First-principles data

Experimentally, unstrained MnFeCoNi (fcc, Fm-3m) has a saturation moment per atom of 0.19 μB (as-cast, not at 0 K). According to DFT-r2SCAN, MnFeCoNi in R3m (+3% biaxial strain in the (0001) plane) has a total magnetic moment per atom of 2.1 μB/atom.
At the PET-MAD-S 1.6+D3(BJ) (machine-learned potential) level, C₆H₁₄S₅ in C2 (at 3 GPa) shows a volume of 10 A^3/atom.
According to DFT (LDA), Mn₃Ga₂Si (manganese gallium silicide) in Cmmm (at the lattice parameters of Mn₃Al₂Si) has a total magnetic moment per atom of 1.1 μB/atom.
According to SevenNet-l3i5 (machine-learned potential), CuCa₃N₂O in P4/mmm (uniaxially strained by +3% along [001], zero transverse strain) has an E(ε) − E(0) of 6.415 meV/atom and a uniaxial normal stress (compression negative) of 4.207 GPa.
According to rev-vdW-DF2, Sb₇PS₁₂ in Pm has a volume of 24 A^3/atom.
In experiments on Li (Im-3m), the band gap is 0 eV (bcc, a metal, no gap). At the HSE03 level, body-centered cubic Li shows a theoretical band-gap energy of 0.0 eV.
At the mBEEF level, Hf4NiGaN2 in P-6m2 shows a volume of 15 A^3/atom.
At the DFT-PBEsol level, Ba₂HfZrF₁₂ (barium hafnium zirconium fluoride) in C222 (+0.5% isotropic strain within the (100) plane) shows a theoretical band-gap energy of 6.6 eV.